First-principles data

tetragonal NaLaRu2O6 in P4/mmm; SevenNet-l3i5 (machine-learned potential); minimum optical phonon frequency ω_min at the Γ point (imaginary modes negative) -75.05 1/cm
rhombohedral COSe in R3m, (10-10)-plane biaxial strain: +4.5%; rVV10; minimum optical phonon frequency ω_min at the Γ point (imaginary modes negative) 80.27 1/cm
rhombohedral Pb5SnZnSe7 in R3m; MACE-MPA-0 (machine-learned potential); minimum optical phonon frequency ω_min at the Γ point (imaginary modes negative) -30.90 1/cm
tetragonal HfTiN2O in I4mm; DFT-PBEsol; minimum optical phonon frequency ω_min at the Γ point (imaginary modes negative) 174.2 1/cm
orthorhombic Ba4SrCdN2Bi2 in Cmmm; DFT-PBEsol; minimum optical phonon frequency ω_min at the Γ point (imaginary modes negative) 36.47 1/cm
orthorhombic ordered Sn0.5Si0.5C3 in Amm2; DFT-PBEsol; minimum optical phonon frequency ω_min at the Γ point (imaginary modes negative) -42.74 1/cm
tetragonal Fe9Co2Pd in P4/mmm; EAM (force field); minimum optical phonon frequency ω_min at the Γ point (imaginary modes negative) 105.3 1/cm
tetragonal YRh2GeP in I4mm; MACE-MPA-0 (machine-learned potential); minimum optical phonon frequency ω_min at the Γ point (imaginary modes negative) 104.0 1/cm
tetragonal Nb2VW in P4/mmm; HSE12s; minimum optical phonon frequency ω_min at the Γ point (imaginary modes negative) 94.80 1/cm
CaZn2Ga in R-3m; hybrid DFT (HSE06); minimum optical phonon frequency ω_min at the Γ point (imaginary modes negative) 13.20 1/cm
PbSnSTe in P2/m; PET-OMAD-S (machine-learned potential); minimum optical phonon frequency ω_min at the Γ point (imaginary modes negative) -58.77 1/cm
orthorhombic RuNi5 in Cmmm; PET-OMat-S (machine-learned potential); minimum optical phonon frequency ω_min at the Γ point (imaginary modes negative) 164.8 1/cm
trigonal Hg3Zn3Se4Te2 in P3m1; PET-OMAD-S (machine-learned potential); minimum optical phonon frequency ω_min at the Γ point (imaginary modes negative) 17.27 1/cm
trigonal ordered Mg0.125Cd0.5Zn0.375Te in P3m1; PET-MAD-S 1.6 (machine-learned potential); minimum optical phonon frequency ω_min at the Γ point (imaginary modes negative) 14.22 1/cm
rhombohedral BaTiH4 in R-3m; DFT-PBEsol; minimum optical phonon frequency ω_min at the Γ point (imaginary modes negative) 94.55 1/cm
Hf5TaC6 in C2/m; PET-OMAD-S (machine-learned potential); minimum optical phonon frequency ω_min at the Γ point (imaginary modes negative) 128.0 1/cm
UH2O4 in Cmce, +1% biaxial strain in the (100) plane; DFT (r2SCAN); minimum optical phonon frequency ω_min at the Γ point (imaginary modes negative) 52.38 1/cm; average high-frequency dielectric constant 3.767; long-wavelength index of refraction (isotropic average) 1.941; vs experiment: unstrained UH2O4 (β, Pbca): refractive index = 1.735 (at 589 nm, least principal value)
trigonal Mn2Ru5Co in P3m1; SevenNet-l3i5 (machine-learned potential); minimum optical phonon frequency ω_min at the Γ point (imaginary modes negative) 40.62 1/cm
RuWMoO8 in Cm; MACE-MPA-0 (machine-learned potential); minimum optical phonon frequency ω_min at the Γ point (imaginary modes negative) -249.5 1/cm
cubic NaBaHgBi in F-43m; PET-OMAD-S (machine-learned potential); minimum optical phonon frequency ω_min at the Γ point (imaginary modes negative) 42.85 1/cm
RbKHgTe in F-43m; optB88-vdW; minimum optical phonon frequency ω_min at the Γ point (imaginary modes negative) 50.41 1/cm
BaCoC2O6 in R-3m; MACE-MPA-0 (machine-learned potential); minimum optical phonon frequency ω_min at the Γ point (imaginary modes negative) -107.8 1/cm
monoclinic Zn3AsCl3 in Pm; DFT-PBEsol; minimum optical phonon frequency ω_min at the Γ point (imaginary modes negative) 48.86 1/cm
MnCo2Ni in I-4m2; DFT-PBEsol; minimum optical phonon frequency ω_min at the Γ point (imaginary modes negative) 205.3 1/cm
C3H6N8O6 in P-1, at 2 GPa; rVV10 (remark: doubtful: the cell isn't fully relaxed); minimum optical phonon frequency ω_min at the Γ point (imaginary modes negative) 42.33 1/cm
hexagonal BaPd2 in P6/mmm; DFT (r2SCAN); minimum optical phonon frequency ω_min at the Γ point (imaginary modes negative) 69.49 1/cm
Mg2CoCuO6 in R3; PET-OMat-S (machine-learned potential); minimum optical phonon frequency ω_min at the Γ point (imaginary modes negative) 213.8 1/cm
tetragonal ordered Sr0.8Ca0.2S in I4/mmm; WC; minimum optical phonon frequency ω_min at the Γ point (imaginary modes negative) 53.22 1/cm
rhombohedral InGa3Al2N6 in R3; PET-OMat-S (machine-learned potential); minimum optical phonon frequency ω_min at the Γ point (imaginary modes negative) 129.0 1/cm
rhombohedral ordered GeS0.2Te0.8 in R-3m; SevenNet-l3i5 (machine-learned potential); minimum optical phonon frequency ω_min at the Γ point (imaginary modes negative) -102.7 1/cm
tetragonal Fe2AgAl3 in P4/mmm; hybrid DFT (HSE06); minimum optical phonon frequency ω_min at the Γ point (imaginary modes negative) -45.61 1/cm
rhombohedral Na4CuI5 in R-3m; SevenNet-0 (machine-learned potential); minimum optical phonon frequency ω_min at the Γ point (imaginary modes negative) -31.40 1/cm